When C5H4I2OS2 (C2/c) is calculated with LDA, the conduction-band effective mass is 0.99 m0. We ran r2SCAN+D3(BJ) on CHN5O3 (Cc) (under uniaxial strain of -0.8% in the [001] direction) (remark: doubtful) and found that its conduction-band effective mass is 8.36 m0. We ran HLE17 on K3NaAu2As2 (Pm) and found that its conduction-band effective mass is 0.34 m0. We ran HSE on Hf2ZrTiO8 (C2/m) (+1.5% biaxial strain parallel to (001), zero out-of-plane strain) and found that its conduction-band effective mass is 1.12 m0. We ran r2SCAN+D3(BJ) on C34H20F4O2 (P-1) (at 3 GPa) (remark: doubtful) and found that its conduction-band effective mass is 1.93 m0. When ordered SnSe0.5Te0.5 (Cm) is calculated with r2SCAN+rVV10, the conduction-band effective mass is 0.18 m0. We ran LDA on ordered Ge1.5Si1.5N4 (R3) (under uniaxial strain of -1.5% in the [0001] direction) and found that its conduction-band effective mass is 0.55 m0. When Be2CuInTe4 (I-42m) is calculated with MS2, the conduction-band effective mass is 0.33 m0. We ran vdW-DF2 on BaLa2O4 (Cmcm) (under uniaxial strain of -0.75% in the [100] direction) and found that its conduction-band effective mass is 0.77 m0. We ran r²SCAN on fergusonite LuNbO4 (C2/c) and found that its conduction-band effective mass is 1.80 m0. We ran vdW-DF-cx on Cs2LuScS4 (R-3m) and found that its conduction-band effective mass is 0.54 m0. We ran r2SCAN+rVV10 on Xe (P63/mmc) and found that its conduction-band effective mass is 0.38 m0. When Na2PuCl6 (C2/m) is calculated with GGA-PBEsol (remark: doubtful), the conduction-band effective mass is 6.22 m0. When Pb3Cd2Te5 (R-3m) is calculated with r²SCAN (remark: doubtful: the gap is so narrow that the bands may be inverted), the conduction-band effective mass is 0.15 m0. When HgIn2PbI3Cl (P-1) (P1-type order, 47% pairs of dissimilar atoms) is calculated with r²SCAN, the conduction-band effective mass is 0.31 m0. When MgCd4Te5 (R3m) is calculated with r²SCAN, the conduction-band effective mass is 0.11 m0.